Calculated properties

Task: estimate the LDA result for RhBO3 (space group R-3c, No. 167).
Answer: mean atomic volume 8.6 Å3/atom